DFT results

An Au<sub>Si</sub> center in silicon (charge +1, spin 1, about Cs symmetry, nucleus: Si with 4 Si at 2.35 to 2.36 Å, 5.91 Å from the atom with the most spin, mean of 3 alike) was studied in DD-PBE0 on HSE06 geometries (remark: the ground state is unsure; the isotropic part lacks core polarization), where its isotropic HFCC of ²⁹Si equals -7.52 MHz and its anisotropic part b of the silicon-29 hyperfine interaction (where A∥ = a + 2b) equals -2.27 MHz.